Computed values

Crystal	Space group	System	Theory	Theoretical direct band gap [eV]	experiment
InAl$_5$Sb$_6$	P31m	-	RPBE	0.831	-
CuPt-ordered Ga$_{0.5}$Al$_{0.5}$As	-	-4.5% strain along the [0001] axis, no transverse cell relaxation	HSE06@PBE	1.296	-
B1 AgCl	-	[001], [110] shear strain component = +3%	HSE06@PBE	4.124	unstrained AgCl (Fm-3m): smallest direct gap 5.15 eV
HfZrTiSe$_6$	-	2D sheet	r2SCAN+rVV10	0.842	-
Te2Ta2O9	Fdd2	-	GGA-PBEsol	3.004	-
Hf$_2$ZrS$_6$	C2/m	(001) in-plane biaxial strain of -4.5%	PBE0@PBE	2.053	-
WMoSe2Te2	P-6m2	-	SCAN	0.541	-
Al2PAs	P3m1	+3.6% shear strain between [0001] and [1-100]	HSE	2.660	-
AgTaO3	Pm-3m	-1% biaxial strain in the (001) plane	GW (G₀W₀@PBE)	3.695	-
ordered Ge$_{0.25}$Si$_{0.75}$	R3m	-	B3PW91	2.250	-
SiGe$_2$N$_4$	P2$_1$/m	[001], [010] shear strain component = +3%	HSE06@PBE	4.177	-
ordered W$_{0.5}$Mo$_{0.5}$Se$_2$	-	2D sheet	PW91	1.554	-
TiSnS$_4$	P-3m1	-	optB88-vdW	0.512	-
TiSiO$_4$	P2	-	HSE	5.724	-
ordered Sc$_{0.5}$Ga$_{0.5}$N	P3m1	-	DFT-LDA	2.451	-
cubic AlF$_3$	-	(001) in-plane biaxial strain of +1%	HSE06@PBE	10.74	unstrained AlF3 (R-3c): band gap 11.0 eV (approximate value)
SnGeSi$_{10}$	Cm	-3% biaxial strain parallel to (100), zero out-of-plane strain	HSE06@PBE	1.294	-
Zn$_3$Sb$_2$S$_2$Cl$_8$	C2/m	-	PBE+D3(BJ)	2.797	-
TaVO$_5$	P2$_1$/m	-	B3LYP	3.493	-
SrReH$_9$	P6$_3$/mmc	-	HSE06@PBE	4.813	-
rhombohedral perovskite KNbO$_3$	-	-	B3LYP	5.064	-
Ba$_2$ZrTiO$_6$	Fm-3m	at p = 5 GPa	GW (G₀W₀@PBE)	3.826	-
spinel MgGa$_2$O$_4$	Fd-3m	(001) in-plane biaxial strain of -3%	DFT-LDA	3.337	-
SnGeC14	P-4m2	at 4 GPa	r2SCAN+rVV10	1.969	-